wurtzite beryllium sulfide, temperature: 300 by Boltzmann equation in the hybrid HSE06 => mean lattice thermal conductivity in HSE06 at 300 K 134.0 W/(m K), lattice thermal conductivity in its worst direction at 300 K by the Boltzmann equation in HSE06 128.78 W/(m K), ratio of the best direction's lattice thermal conductivity to the worst's at 300 K by the Boltzmann equation in HSE06 1.06, mean width of the phonons, as a share of their frequency, at 300 K by the Boltzmann equation in HSE06 0.32 %, share of the lattice thermal conductivity that is tunnelling between modes at 300 K by the Boltzmann equation in HSE06 0.03 %